Simulation summary

When a vacuum-separated Hf0.5Zr0.5O2 (011) slab containing 8 cation planes and constructed from the non-centrosymmetric orthorhombic structure (space group Pca2_1) (P ∥ c, alt. Hf/Zr planes, F⁻ ads. on (+) face, O swapped for F on (−) face, 1 each per 37 Å²) is calculated with r²SCAN+rVV10 (remark: not checked against measurements), the surface stress along the cell's 5.25 Å edge (positive if tensile) is -0.20 N/m, the surface stress perpendicular to the cell's 5.25 Å edge (positive if tensile) is 3.56 N/m and the magnitude of the shear surface stress along the cell's 5.25 Å edge is 0.03 N/m.
When the aqueous cleavage of the Al-F bond of AlF2(H2O)3-F by F⁻ (extra explicit waters: 3, etchant: 1 M, path: new group binds to the metal first) is calculated with r²SCAN-D4/SMD//B3LYP-D4 (remark: this method missed its lab check; ωB97M-V's barriers on metals are below measured ones), the Gibbs energy barrier at 25 °C (largest rise from the reactants or any minimum reached first) is 41.7 kJ/mol and the log10 of the Eyring rate per bond in s⁻¹ (25 °C, 1 mol/L of etchant) is 5.5.
We ran PBEsol ΔSCF on r²SCAN+rVV10 geometries on a C atom (bonded to 3 H and C; one of 4 alike) of intact adsorbed Zr(NEtMe)4 on hydroxyl-covered (0001) face of alpha-Al2O3 bearing 15.3 bridged OH groups per square nanometre (surface coverage 0.73 nm⁻²) (remark: not checked against measurements) and found that its core-level C 1s binding-energy shift (relative to C bonded to 3 H and C in gaseous Zr(NEtMe)4) is -1.09 eV.
When interstitial H near the interface of SiO2 on Si(110) (0.0 Å into the Si from interface 2, bonded to 1 O at charge +1, bonded to 1 Si at charge -1) is calculated with HSE06 (remark: one site in one model; its depth differs with its charge; this method missed its lab check), the transition level above valence band of Si (+1/-1) is 0.88 eV, the transition level below conduction band of Si (+1/-1) is 0.25 eV, the transition level above valence band of amorphous SiO2 (+1/-1) is 4.48 eV and the transition level below conduction band of amorphous SiO2 (+1/-1) is 3.00 eV.
We ran PBE0-D3(BJ)//ωB97X-D3(BJ) on gaseous CFCl3 (name: trichlorofluoromethane) (remark: not checked against measurements) and found that its adiabatic ionization energy (the cation is in loosely held pieces) is 11.13 eV, its adiabatic electron affinity (the anion is much stretched) is 0.94 eV and its anion vertical detachment energy (the anion is much stretched) is 2.95 eV.
When the gas-phase dissociative electron attachment e⁻ + Me2O → OCH3⁻ + CH3 (parent molecule: dimethyl ether) is calculated with B2GP-PLYP-D3(BJ)//ωB97X-D3(BJ) (remark: not checked against measurements), the thermochemical threshold energy at 0 K is 1.94 eV.
We ran r2SCAN on interstitial C in Dy2O3 in Ia-3 (remark: this charge state isn't settled) and found that its Bader charge of the C atom (defect charge +4) is 2.30 e, its Bader charge of the C atom (defect charge +2) is 1.09 e, its Bader charge of the C atom (defect charge +1) is 0.39 e, its Bader charge of the C atom (defect charge 0) is -0.15 e, its Bader charge of the C atom (defect charge -1) is -0.62 e and its Bader charge of the C atom (defect charge -2) is -1.13 e.
When C interstitial at the Si-core 90° basal Shockley partial dislocation in SiC in P6_3mc, #186 (4H polytype, Burgers vector 1/3⟨1-100⟩, line along ⟨11-20⟩, glide plane (0001), core structure: glide set, with the double-period reconstruction, one defect per 12.3 Å of line) is calculated with r2SCAN, the distance of its best site from the core's centre (charge 0) is 0.5 Å and the excess Voronoi volume of its best site in the clean core (charge 0) is 3.1 %.
We ran RPBE on Mg at the Σ13 (510)[001] symmetric tilt grain boundary in fcc Cu (one solute atom per 0.98 nm²) (remark: only its sign in r2SCAN was checked against measurements) and found that its Rice-Wang change in the work of separation per solute atom (negative if embrittling) (solute left where the cleavage finds it) is 0.37 eV.
We ran HSE06 on r²SCAN geometries on a Ga atom (neighbours O at 1.85, 1.86, 1.91 and 1.94 Å; H at 1.95 Å; nearest metal In at 2.99 Å; 1.92 Å from the defect) at an O vacancy holding one H (charge 0; as H on metal; the missing O was bonded to 2 Ga and 1 Zn; nearest metals Ga at 1.9 Å, Zn at 1.9 Å, Ga at 2.5 Å, Ga at 3.2 Å and In at 3.4 Å) in amorphous oxide with a metal composition of In:Ga:Zn = 1:3:2 (remark: a learned potential made the glass; this form is never the stable one in HSE06) and found that its net s spin on the atom (in its PAW sphere) is 0.004 electrons, its net p spin on the atom (in its PAW sphere) is 0.005 electrons and its net d spin on the atom (in its PAW sphere) is 0.002 electrons.
When a slab model of the monoclinic ZrO2 (-111) surface (P21/c, free-standing, 5 cation layers) (6 H2O(ads) per side per cell, cell area 44 Å²) is calculated with r²SCAN+rVV10 (remark: not checked against measurements), the effective coordination number in cation layer 1 (counted from the surface, mean of both faces) is 6.8, the effective coordination number in cation layer 2 (counted from the surface, mean of both faces) is 6.7 and the effective coordination number in cation layer 3 (counted from the surface, mean of both faces) is 6.7.
When wurtzite GaN with Zn on 25% of the cation sites and Zr on 25% of the cation sites (stress-free, one quasi-random Ga24Zn12Zr12N48 cell, single domain) is calculated with HSE06 (remark: the same calculation in r2SCAN+rVV10 missed its lab check), the piezoelectric constant d33 is 21.6 pm/V, the piezoelectric constant d31 is -7.6 pm/V, the piezoelectric constant d15 is -3.3 pm/V and the piezoelectric constant d33,f of a clamped film (along c) is 12.98 pm/V.
We ran optB88-vdW//r²SCAN+rVV10 on the reaction N-H* + HfCl4 → N-HfCl3* + HCl at a full inhibitor layer of trichloro(propyl)silane (bound by Si(nPr)Cl3 + H* → SiC3H7Cl2* + HCl; 2.6 per nm²) on a-Si3N4 slab terminated by NH2 (4.3 nm⁻²) and NH (4.3 nm⁻²) (1.16 nm² supercell) (remark: not checked against measurements; its edge-sharing tetrahedra may be unusually reactive; one patch of a glass that a learned potential made; the slab has a lower form) and found that its reaction energy (from the separated reactants to the adsorbed products) is 0.43 eV and its reaction energy (from the separated reactants to the separated products) is 0.71 eV.
When Gd replacing In (Gd_In) in Al7InN8 in Cm, #8 (atomically ordered alloy) is calculated with DD-RSH-CAM (remark: 4f levels left out), the transition level above valence band (+1/0) is 0.96 eV and the transition level below conduction band (+1/0) is 4.27 eV.
We ran HSE06 + Boltzmann transport with a constant mean free path on BaLiGe2 in Pnma, #62 (structure optimized with r2SCAN, axes chosen so that c > a > b) (remark: not checked against measurements) and found that its transverse orbital magnetoresistance Δρ/ρ (averaged over three axes, with field times mean free path at 100 T nm) is 0.66 %, its transverse orbital magnetoresistance Δρ/ρ (averaged over three axes, with field times mean free path at 1000 T nm) is 32 %, its longitudinal orbital magnetoresistance Δρ/ρ (averaged over three axes, with field times mean free path at 100 T nm) is 0.48 % and its longitudinal orbital magnetoresistance Δρ/ρ (averaged over three axes, with field times mean free path at 1000 T nm) is 18 %.
We ran PBEsol on polar orthorhombic (Pca21) Hf0.5Zr0.5O2 with Te on 6.25% of the cation sites (stress-free, one quasi-random Hf15Zr15Te2O64 cell, uniform polarization reversal with the polar and spacer layers swapping roles) (remark: not checked against measurements) and found that its energy of the reversed state relative to the start, with the dopants left in place is -0.1 meV per formula unit and its spontaneous polarization (half the charge switched along c) is 50.4 μC/cm².
We ran r²SCAN-D4//ωB97X-D3(BJ) on the gas-phase dissociative electron attachment e⁻ + ZnH(SMe) → Zn(SMe) + H⁻ (remark: not checked against measurements) and found that its thermochemical threshold energy at 0 K is 2.56 eV.
We ran rev-vdW-DF2 on the reaction Ti(N(CH3)2)4* + H* → Ti(N(CH3)2)3* + HN(CH3)2* on Al-terminated Al3Ti(110) (remark: this method missed its lab check; only an estimate, as no saddle converged) and found that its activation barrier from the separately adsorbed reactants is 0.96 eV.
We ran r2SCAN on As on Si's site next to interstitial Cl in diamond cubic Si in Fd-3m (in its lowest form at each charge) (remark: the pair may not be bound) and found that its transition level above valence band (+2/0) is 0.21 eV, its pressure coefficient of the transition level's height above the valence band (+2/0) is -7 meV/GPa and its pressure coefficient of the transition level's depth below the conduction band (+2/0) is -11 meV/GPa.
We ran ωB97M-V//ωB97X-D3(BJ) on gaseous Al(PH3) (name: (phosphine)aluminium) (remark: not checked against measurements) and found that its vertical ionization energy is 5.36 eV, its adiabatic ionization energy is 5.17 eV, its vertical electron affinity is 0.18 eV, its adiabatic electron affinity is 0.32 eV and its anion vertical detachment energy is 0.44 eV.
When the N–Cu complex (N_O–Cu_i) in low quartz (SiO2) (charge +1, spin 1/2, about C1 symmetry, nucleus: O with 2 Si at 1.63 to 1.67 Å and 1 Cu at 2.31 Å, 2.31 Å from the atom with the most spin) is calculated with r²SCAN on HSE06 geometries (remark: in a test radical the isotropic part was over 25% off the all-electron value), the isotropic ¹⁷O hyperfine coupling a is -28.9 MHz and the axial ¹⁷O hyperfine coupling b (A∥ = a + 2b) is -8.13 MHz.
When an O atom (bonded to 3 In and 1 Zn at 1.94 to 2.18 Å) in amorphous InGaZnO4 of low density (5.53 g/cm³) (defect-free, quenched sample 8) is calculated with r²SCAN with semicore states (remark: such values missed their lab check; a learned potential made the glass), the quadrupole coupling C_Q of ¹⁷O is -2.36 MHz.
We ran ωB97X-D3(BJ) on the gas-phase oxidative addition Ir(C2H4)Cp + HCl → IrH(C2H4)CpCl and found that its reaction entropy at 298 K and 1 bar is -150.2 J/(mol K) and its zero-point contribution to the reaction enthalpy is 16.4 kJ/mol.
We ran HISS on self-trapped holes (a peroxide at charge +2) in amorphous In-Zn oxide (In:Zn = 1:5) (on atoms within a few Å of an O site at the top of the valence band, originally bonded to Zn at 1.90 Å, Zn at 1.98 Å, Zn at 1.98 Å, Zn at 2.18 Å, Zn at 2.29 Å, Fermi level at the conduction band minimum, against the perfect film) (remark: a learned potential made the glass; not checked against measurements, and a related check on crystals missed; one site in one model) and found that its formation energy (charge +2) is 3.63 eV.